Calculations on GeO6Si2 (space group C222, orthorhombic) (+2% (001) biaxial strain, out-of-plane dimension fixed) with LDA yield a mean distance to the nearest neighbour of 1.635 Å, a shortest distance from Si to its first shell of neighbours of 1.622 Å and a longest distance from Si to its first shell of neighbours of 1.624 Å.

With GGA-PBEsol, we obtain for ordered Ti0.5Hf0.5Si (space group Pmm2, orthorhombic) (at the lattice parameters of TiTaSi2) a mean distance to the nearest neighbour of 2.584 Å and a mean distance from the Hf site to its 12 nearest neighbours of 2.790 Å.

With GGA-PBEsol, we obtain for a 2D sheet of antimony tritelluride (Sb2Te3) (biaxial in-plane strain ε = +6%) a mean distance to the nearest neighbour of 3.065 Å, a height between the outermost atoms of 6.892 Å, a shortest distance from Sb to its first shell of neighbours of 3.036 Å and a longest distance from Sb to its first shell of neighbours of 3.181 Å.

With PBE+D3(BJ), we obtain for NbW2MoSe8 (space group P3m1) (-3.6% biaxial strain in the (0001) plane, other dimensions held) a mean distance to the nearest neighbour of 2.526 Å, a shortest distance from Mo to its first shell of neighbours of 2.510 Å and a longest distance from Mo to its first shell of neighbours of 2.510 Å.

Calculations on Cd2HfSnO6 (space group R3) (on the lattice of Zn2HfSnO6) with GGA-PBE yield a mean distance to the nearest neighbour of 2.039 Å and a mean distance from the Cd site to its 3 nearest neighbours of 2.148 Å.

With GGA-PBE, we obtain for CoNi2Ru3Si3 (space group P3m1, trigonal) (at the lattice parameters of CoPt3Ni2Si3) a mean distance to the nearest neighbour of 2.401 Å and a mean distance from the Ru site to its 7 nearest neighbours of 2.514 Å.

With r²SCAN, we obtain for a 2D sheet of ordered W0.5Mo0.5Se2 (biaxial in-plane strain ε = +3%) a mean distance to the nearest neighbour of 2.553 Å, a height between the outermost atoms of 3.255 Å, a shortest distance from Se to its first shell of neighbours of 2.548 Å and a longest distance from Se to its first shell of neighbours of 2.565 Å.

With r²SCAN, we obtain for Si2Sn (space group C2/m, monoclinic) (at the lattice parameters of GeSi2) a mean distance to the nearest neighbour of 2.332 Å and a mean distance from the Sn site to its 4 nearest neighbours of 2.587 Å.